First-principles data

HISS run on oxygen vacancy in amorphous indium–gallium oxide (In:Ga atomic ratio 2:1), 180-atom supercell, sample 3, EF at the CBM, referenced to ½O₂ (remark: a learned potential made the glass; not checked against measurements) finished: E_f + Em (lowest formation energy, long-range migration barrier), q = +2 = 3.60 eV
DD-PBE0 run on interstitial H in amorphous In-Ga-Zn-O with an In:Ga:Zn atomic ratio of 1:3:2, 168-atom supercell, sample 5, EF at the CBM, referenced to ½H₂ (remark: a learned potential made the glass; the activation energy is too high, to judge by measurements; the highest saddle's energy is only estimated) finished: E_f + Em (lowest formation energy, long-range migration barrier), q = +1 = 1.15 eV
HISS run on V_O defect in amorphous In-Ga-Zn oxide, In/Ga/Zn = 2/1/1, 171-atom supercell, sample 5, EF at the CBM, referenced to ½O₂ (remark: a learned potential made the glass; not checked against measurements) finished: E_f + Em (lowest formation energy, long-range migration barrier), q = +2 = 4.39 eV
DD-PBE0 run on interstitial H in amorphous Ga-Zn oxide (Ga:Zn = 1:1), 162-atom sample no. 5, Fermi level at the conduction band minimum, against ½H2 (remark: a learned potential made the glass; the activation energy is too high, to judge by measurements) finished: E_f + Em (lowest formation energy, long-range migration barrier), q = +1 = 1.42 eV
DD-PBE0 run on interstitial H in amorphous In-Ga-Zn-O with an In:Ga:Zn atomic ratio of 2:1:3, 162-atom supercell, sample 6, EF at the CBM, referenced to ½H₂ (remark: a learned potential made the glass; the activation energy is too high, to judge by measurements) finished: E_f + Em (lowest formation energy, long-range migration barrier), q = +1 = 0.44 eV
HSE06 hybrid DFT run on V_O defect in amorphous In-Ga-Zn oxide, In/Ga/Zn = 5/1/6, 162-atom supercell, sample 7, EF at the CBM, referenced to ½O₂ (remark: a learned potential made the glass; not checked against measurements; the highest saddle's energy is only estimated; corrected for the glass's own relaxation) finished: E_f + Em (lowest formation energy, long-range migration barrier), q = +2 = 2.64 eV
r2SCAN meta-GGA run on V_O defect in amorphous In-Ga-Zn oxide, In/Ga/Zn = 5/1/3, 168-atom supercell, sample 1, EF at the CBM, referenced to ½O₂ (remark: a learned potential made the glass; not checked against measurements; a lower path may be missing) finished: E_f + Em (lowest formation energy, long-range migration barrier), q = +2 = 2.65 eV
DD-PBE0 run on interstitial H in amorphous In-Zn oxide (In:Zn = 2:1), 168-atom sample no. 1, Fermi level at the conduction band minimum, against ½H2 (remark: a learned potential made the glass; the activation energy is too high, to judge by measurements) finished: E_f + Em (lowest formation energy, long-range migration barrier), q = +1 = 0.15 eV
HSE06 (relaxed in HSE06) run on oxygen vacancy in amorphous indium–gallium oxide (In:Ga atomic ratio 1:5), 180-atom supercell, sample 7, EF at the CBM, referenced to ½O₂ (remark: a learned potential made the glass; not checked against measurements) finished: E_f + Em (lowest formation energy, long-range migration barrier), q = +2 = 4.25 eV
HSE06 hybrid DFT run on a-InGaZnO₄ with interstitial H, 168-atom supercell, sample 7, EF at the CBM, referenced to ½H₂ (remark: a learned potential made the glass; the activation energy is too high, to judge by measurements) finished: E_f + Em (lowest formation energy, long-range migration barrier), q = +1 = 0.19 eV
DD-PBE0 run on interstitial hydrogen in amorphous gallium zinc oxide (Ga:Zn = 2:1), 168-atom supercell, sample 7, EF at the CBM, referenced to ½H₂ (remark: a learned potential made the glass; the activation energy is too high, to judge by measurements) finished: E_f + Em (lowest formation energy, long-range migration barrier), q = +1 = 1.49 eV
HISS run on interstitial hydrogen in amorphous indium zinc oxide (In:Zn = 1:1), 162-atom supercell, sample 1, EF at the CBM, referenced to ½H₂ (remark: a learned potential made the glass; the activation energy is too high, to judge by measurements) finished: E_f + Em (lowest formation energy, long-range migration barrier), q = +1 = 0.36 eV
HISS run on an O vacancy in amorphous In-Ga-Zn oxide (In:Ga:Zn = 3:1:1), 168-atom sample no. 5, Fermi level at the conduction band minimum, against ½O2 (remark: a learned potential made the glass; not checked against measurements; corrected for the glass's own relaxation) finished: E_f + Em (lowest formation energy, long-range migration barrier), q = +2 = 4.18 eV
r2SCAN meta-GGA run on V_O defect in amorphous In-Ga-Zn oxide, In/Ga/Zn = 1/3/6, 154-atom supercell, sample 2, EF at the CBM, referenced to ½O₂ (remark: a learned potential made the glass; not checked against measurements; corrected for the glass's own relaxation) finished: E_f + Em (lowest formation energy, long-range migration barrier), q = +2 = 3.90 eV
HSE06 hybrid DFT run on interstitial H in amorphous In-Ga-Zn-O with an In:Ga:Zn atomic ratio of 1:2:1, mean over samples, Fermi level at the conduction band minimum, against ½H₂ (remark: a learned potential made the glass; the activation energy is too high, to judge by measurements) finished: E_f + Em (lowest formation energy, long-range migration barrier), q = +1 = 0.51 eV
HISS run on interstitial H in amorphous Ga2O3, 180-atom sample no. 2, Fermi level at the conduction band minimum, against ½H2 (remark: a learned potential made the glass; the activation energy is too high, to judge by measurements) finished: E_f + Em (lowest formation energy, long-range migration barrier), q = +1 = 1.64 eV
r2SCAN meta-GGA run on oxygen vacancy in amorphous indium–gallium oxide (In:Ga atomic ratio 3:1), 180-atom supercell, sample 2, EF at the CBM, referenced to ½O₂ (remark: a learned potential made the glass; not checked against measurements) finished: E_f + Em (lowest formation energy, long-range migration barrier), q = +2 = 2.74 eV
r2SCAN meta-GGA run on oxygen vacancy in amorphous indium–zinc oxide (In:Zn atomic ratio 1:5), 150-atom supercell, sample 4, EF at the CBM, referenced to ½O₂ (remark: a learned potential made the glass; not checked against measurements; the highest saddle's energy is only estimated) finished: E_f + Em (lowest formation energy, long-range migration barrier), q = +2 = 2.68 eV
HSE06 hybrid DFT run on V_O defect in amorphous In-Ga-Zn oxide, In/Ga/Zn = 1/4/1, 174-atom supercell, sample 6, EF at the CBM, referenced to ½O₂ (remark: a learned potential made the glass; not checked against measurements; the highest saddle's energy is only estimated) finished: E_f + Em (lowest formation energy, long-range migration barrier), q = +2 = 4.94 eV
HISS run on oxygen vacancy in amorphous indium–zinc oxide (In:Zn atomic ratio 1:3), 153-atom supercell, sample 3, EF at the CBM, referenced to ½O₂ (remark: a learned potential made the glass; not checked against measurements) finished: E_f + Em (lowest formation energy, long-range migration barrier), q = +2 = 4.40 eV
DD-PBE0 run on interstitial H in amorphous In-Ga-Zn-O with an In:Ga:Zn atomic ratio of 4:2:3, 168-atom supercell, sample 2, EF at the CBM, referenced to ½H₂ (remark: a learned potential made the glass; the activation energy is too high, to judge by measurements) finished: E_f + Em (lowest formation energy, long-range migration barrier), q = +1 = 0.44 eV
HISS run on interstitial hydrogen in amorphous indium zinc oxide (In:Zn = 5:1), 174-atom supercell, sample 5, EF at the CBM, referenced to ½H₂ (remark: a learned potential made the glass; the activation energy is too high, to judge by measurements) finished: E_f + Em (lowest formation energy, long-range migration barrier), q = +1 = 0.10 eV
r2SCAN meta-GGA run on V_O defect in amorphous In-Ga-Zn oxide, In/Ga/Zn = 10/1/1, 177-atom supercell, sample 7, EF at the CBM, referenced to ½O₂ (remark: a learned potential made the glass; not checked against measurements; the highest saddle's energy is only estimated; corrected for the glass's own relaxation) finished: E_f + Em (lowest formation energy, long-range migration barrier), q = +2 = 2.29 eV
DD-PBE0 run on interstitial hydrogen in amorphous indium zinc oxide (In:Zn = 1:2), 156-atom supercell, sample 3, EF at the CBM, referenced to ½H₂ (remark: a learned potential made the glass; the activation energy is too high, to judge by measurements) finished: E_f + Em (lowest formation energy, long-range migration barrier), q = +1 = 0.38 eV